{"formula": "Sn3CuPd12", "sg": "P4/mmm", "xc": "MACE-MPA-0 (machine-learned potential)", "compression modulus [GPa]": 141}
{"formula": "ScY3O6", "sg": "R-3", "xc": "DFT (r2SCAN)", "compression modulus [GPa]": 157}